DFT results

1. hexagonal Nb<sub>6</sub>FeAl<sub>2</sub> (space group P-62m): PET-OMat-S (machine-learned potential) ΔH<sub>f</sub> -0.17 eV/atom
2. orthorhombic TaWCo<sub>3</sub>Ni<sub>3</sub> (space group Amm2): PET-OMat-S (machine-learned potential) ΔH<sub>f</sub> -0.19 eV/atom
3. cubic ScCu<sub>2</sub>Zn (space group Pm-3m): PBEsol ΔH<sub>f</sub> -0.21 eV/atom
4. monoclinic MgBiF<sub>6</sub> (space group C2/m): r2SCAN+D3(BJ) ΔH<sub>f</sub> -2.73 eV/atom